We ran PET-OMAD-S (machine-learned potential) on Ga₂TaScSi₂ (No. 5) (remark: without LO-TO splitting) and found that its highest optical phonon frequency at Γ is 352 cm⁻¹.
We ran MEAM (force field) on NiCoFe (No. 107) (remark: without LO-TO splitting) and found that its highest optical phonon frequency at Γ is 279 cm⁻¹.
We ran PET-OMat-S (machine-learned potential) on NiCdSe₂ (No. 160) (remark: without LO-TO splitting) and found that its highest optical phonon frequency at Γ is 226 cm⁻¹.
We ran PBEsol on Cu₂CoRu (No. 156) (remark: without LO-TO splitting) and found that its highest optical phonon frequency at Γ is 294 cm⁻¹.
We ran PBEsol on ordered Hf₁.₅Ti₀.₅N (No. 38) (remark: without LO-TO splitting) and found that its highest optical phonon frequency at Γ is 582 cm⁻¹.
We ran PET-OMat-S (machine-learned potential) on AlCuNi (No. 107) (remark: without LO-TO splitting) and found that its highest optical phonon frequency at Γ is 302 cm⁻¹.
We ran PBEsol on VTiZrN₃ (No. 156) (remark: without LO-TO splitting) and found that its highest optical phonon frequency at Γ is 602 cm⁻¹.
We ran PET-OMAD-S (machine-learned potential) on RuCuAl4 (I422) (remark: without LO-TO splitting) and found that its highest optical phonon frequency at Γ is 365 cm⁻¹.
When BiSbSeTe₂ (No. 12) is calculated with PET-OMat-S+D3(BJ) (machine-learned potential) (remark: without LO-TO splitting), the highest optical phonon frequency at Γ is 166 cm⁻¹.
When ordered W₀.₅Mo₀.₅GeSi (No. 12) is calculated with PBEsol (remark: without LO-TO splitting), the highest optical phonon frequency at Γ is 384 cm⁻¹.
When AlCrMo (No. 107) is calculated with SevenNet-l3i5 (machine-learned potential) (remark: without LO-TO splitting), the highest optical phonon frequency at Γ is 319 cm⁻¹.
We ran Stillinger-Weber (force field) on ordered ZnS₀.₄Se₀.₄Te₀.₂ (No. 119) (remark: without LO-TO splitting) and found that its highest optical phonon frequency at Γ is 443 cm⁻¹.
We ran PET-OMat-S (machine-learned potential) on BPC₂ (No. 17) (remark: without LO-TO splitting) and found that its highest optical phonon frequency at Γ is 1003 cm⁻¹.
We ran PBE on ordered Mg₀.₂₅Cd₀.₂₅Zn₀.₅Te (No. 8) (remark: without LO-TO splitting) and found that its highest optical phonon frequency at Γ is 250 cm⁻¹.
We ran SevenNet-l3i5 (machine-learned potential) on Al₂CTe (No. 160) (remark: without LO-TO splitting) and found that its highest optical phonon frequency at Γ is 623 cm⁻¹.
We ran PET-MAD-S 1.6 (machine-learned potential) on ordered In₀.₄Al₀.₆P₀.₆As₀.₄ (No. 160) (remark: without LO-TO splitting) and found that its highest optical phonon frequency at Γ is 460 cm⁻¹.